{"formula": "trigonal Ta2WNb3C3N3", "sg": "P31m", "case": "neutral N self-interstitial (N_i), supercell of 36 atoms", "xc": "GGA-PBEsol", "largest shift of a host atom [Å]": 0.646}
{"formula": "trigonal LiInTe2", "sg": "P3m1", "case": "neutral Te self-interstitial (Te_i), supercell of 36 atoms", "xc": "GGA-PBEsol", "largest shift of a host atom [Å]": 2.243}
{"formula": "rhombohedral ZnO", "sg": "R3m", "case": "neutral Li interstitial (Li_i), biaxial ε_∥ = +1% on (111), 32 atoms/cell", "xc": "GGA-PBE", "largest shift of a host atom [Å]": 0.150}
{"formula": "cubic Rb3NaMg4F12", "sg": "Im-3m", "case": "neutral H interstitial (H_i), supercell of 40 atoms", "xc": "GGA-PBE", "largest shift of a host atom [Å]": 0.725}
{"formula": "wurtzite InN", "sg": "P63mc", "case": "neutral H interstitial, 36-atom cell", "xc": "GGA-PBE", "largest shift of a host atom [Å]": 0.675}
{"formula": "orthorhombic BaSrTiSnO6", "sg": "Pmm2", "case": "neutral vacancy on the O sublattice (V_O) (next to 1 Ti), supercell of 30 atoms", "xc": "LDA", "largest shift of a host atom [Å]": 0.270}
{"formula": "wurtzite MgTe", "case": "neutral Mg self-interstitial (Mg_i), supercell of 36 atoms", "xc": "GGA-PBE", "largest shift of a host atom [Å]": 0.077}
{"formula": "tetragonal Lu2NbVO8", "sg": "I-4", "case": "neutral Li interstitial (Li_i), supercell of 24 atoms", "xc": "GGA-PBEsol", "largest shift of a host atom [Å]": 0.170}
{"formula": "Pt2SSe2Te", "sg": "Pm", "case": "neutral H interstitial, 24-atom cell", "xc": "PBE+D3(BJ)", "largest shift of a host atom [Å]": 0.492}
{"formula": "half-Heusler LaPtBi", "sg": "F-43m", "case": "neutral B interstitial (B_i), supercell of 24 atoms", "xc": "r²SCAN", "largest shift of a host atom [Å]": 0.141}
{"formula": "VSnTe4", "sg": "P2/m", "case": "neutral C interstitial, 24-atom cell", "xc": "rVV10", "largest shift of a host atom [Å]": 0.693}
{"formula": "cubic TlCl", "sg": "Fm-3m", "case": "neutral Cl self-interstitial (Cl_i), supercell of 32 atoms", "xc": "GGA-PBE", "largest shift of a host atom [Å]": 0.580}